First-principles data

| Compound | Space group | Method | Theoretical bandgap [eV] |
|---|---|---|---|
| ordered In0.625Ga0.25Al0.125P | Pm | DFT-r2SCAN | 1.37 |